Calculated properties

1. alpha-Al2O3, nearest-neighbor F_O–Y_Al pair, charge -1, atom: Al with 1 F at 1.72 Å and 5 O at 1.85 to 1.97 Å, 1.7 Å from the defect: r2SCAN Al Bader charge q (ground state) 2.50 e, Bader charge difference Δq of Al (defective minus pristine crystal) -0.01 e